Computed values

1. Ho5Os2Te2(001) surface (space group #63): r²SCAN work function φ 3.2 eV
2. La4Ir6O19 (space group I23): PBEsol (remark: the magnetic order is undecided) highest magnetic moment on any atom 0.18 μB, saturation magnetization 0.02 T, magnitude of the spin polarisation P at the Fermi energy 10 %, energy of the lowest non-ferromagnetic order relative to the ferromagnetic state 0.0 meV per magnetic atom